Simulation summary

Q: What does r2SCAN ΔSCF on r2SCAN+rVV10 geometries give for a Cl atom (bonded to B) of intact adsorbed BCl3 on AlN(0001), with three F for every four top Al atoms (coverage 1.00 per nm²) (remark: not checked against measurements; the slab has an unscreened polarization field; a bond of the surface opens)?
A: The Cl 2p3/2 core-electron binding energy shift (ΔCEBE) relative to Cl bound to B in an isolated BCl3 molecule is -0.97 eV, the Cl 2p3/2 BE shift, initial-state part (reference: Cl bonded to B in gas-phase BCl3) is -0.02 eV and the screening contribution to the Cl 2p3/2 binding energy shift with respect to Cl bound to B in gaseous BCl3 is -0.95 eV.

Task: estimate the PBEsol ΔSCF on r2SCAN+rVV10 geometries result for a Cl atom (bonded to Al) of intact adsorbed AlMe2Cl on dimerized Si(100) (2×1) with a monolayer of F, one on each dimer atom (surface concentration Γ = 0.85 nm⁻²) (remark: not checked against measurements; at best metastable, as a reacted form is lower).
Answer: core-level Cl 2p3/2 binding-energy shift relative to Cl bonded to Al in gaseous AlMe2Cl -1.02 eV

Task: estimate the r2SCAN ΔSCF on r2SCAN+rVV10 geometries result for a Cl atom (bonded to Ir of the surface) of reacted SOCl2 (split into ClOS (on Ir and O) and Cl (on Ir)) on p(2×2)-O/Ir(111) (0.25 ML, fcc hollow) (surface concentration Γ = 0.98 nm⁻²) (remark: not checked against measurements; other products may be lower).
Answer: Cl 2p3/2 binding energy shift relative to Cl bonded to S in gas-phase SOCl2 (work function of the adsorbate-free surface added) -3.20 eV, Cl 2p3/2 BE shift, initial-state part (adsorbate-free surface WF added, reference: Cl bonded to S in gas-phase SOCl2) -0.14 eV and Cl 2p3/2 BE shift due to final-state effects, referenced to Cl bound to S in SOCl2 vapor (WF of the adsorbate-free surface added to the BE) -3.06 eV

Task: estimate the r2SCAN ΔSCF on r2SCAN+rVV10 geometries result for a Cl atom (in Cl4W; bonded to W, and to Hf of the surface; Cl-W 2.64 Å, Cl-surface Hf 2.59 Å) of the adsorbed product of the step O-H* + WCl5 → O-WCl4* + HCl on surface-hydroxylated m-HfO2(-111) (2.3 OH_t and 2.3 OH_br per nm²) (surface concentration Γ = 0.76 nm⁻²) (remark: not checked against measurements; the product may have lower forms).
Answer: Cl 2p3/2 core-electron binding energy shift (ΔCEBE) relative to Cl bound to H in an isolated HCl molecule -3.75 eV, Cl 2p3/2 BE shift, initial-state part (reference: Cl bonded to H in gas-phase HCl) -0.99 eV and screening contribution to the Cl 2p3/2 binding energy shift with respect to Cl bound to H in gaseous HCl -2.76 eV